| Compound | Symmetry | Theory | Remark | Formation energy [eV/atom] |
|---|---|---|---|---|
| ordered NbTe0.25S1.75 | P3m1, No. 156 | rev-vdW-DF2 | - | -1.09 |
| Hf4AlGaS | P-1, No. 2 | DFT (PBEsol) | - | -0.72 |
| ordered AgFeRh4Al0.5Ga1.5 | I4/mmm, No. 139 | DFT (r2SCAN) | doubtful: it includes the strain energy of another functional's geometry | -0.43 |
| CdTaNbO6 | Cm | DFT (LDA) | doubtful: it includes the strain energy of another functional's geometry | -2.73 |